Within RPBE on r2SCAN geometries, vanadium diffusing by the vacancy mechanism in hafnium nitride (HfN) (space group Fm-3m, no. 225) (substitutional on the Hf site, paired with V_Hf) is found to have a μ(V) at the transition state of 0 μB.
A vanadium interstitial in Ti2AlN (space group P63/mmc, no. 194) was studied in optB86b-vdW on r2SCAN geometries, where its magnetic moment on the V atom equals 0 μB.
Within RPBE on r2SCAN geometries, interstitial vanadium diffusion in zirconium disilicide (ZrSi2) (space group Cmcm, no. 63) (lattice parameters ordered b > a > c) is found to have a μ(V) at the transition state of 0.29 μB.